Simulation summary

beta-silicon nitride, silicon–oxygen complex (Si_N–O_i), charge 0, spin 1/2, on the N site with 3 Si at a mean 1.74 Å, about C1 symmetry, nucleus: N with 3 Si at 1.72 to 1.75 Å, 3.33 Å from the atom with the most spin by DFT-HSE06 (remark: this charge is never the stable one) → smallest-magnitude principal value of the ¹⁴N hyperfine tensor 2.42 MHz, intermediate-magnitude principal value of the ¹⁴N hyperfine tensor 2.45 MHz, ¹⁴N HFC tensor principal value of greatest magnitude 6.00 MHz, core-polarization correction to the ¹⁴N Fermi-contact hyperfine coupling -1.02 MHz